Computed values

* Al substituting for Zr near the a-ZrO2/a-Al2O3 interface, 1.3 Å deep in the a-ZrO2 layer measured from interface 1, bonded to 7 O: DFT (r2SCAN) (remark: one site in one model; the glass itself may hold the carrier; involves a charge at which the stack's own anions bond to each other; not converged with the cell's size; the same calculation in HSE06 missed its lab check) transition level above valence band of amorphous ZrO2 (+2/+1) 0.28 eV, transition level above valence band of amorphous ZrO2 (+1/-1) 0.89 eV